Computed values

Crystal & Space group & Functional & Result \\
\hline
BaSc4Au3Sn & P4/nmm, #129 & DFT-r2SCAN & cell volume per atom 24.5 Å3/atom \\
pucherite (bismuth vanadium tetraoxide) & - & r2SCAN+rVV10 & E_f -2.16 eV/atom \\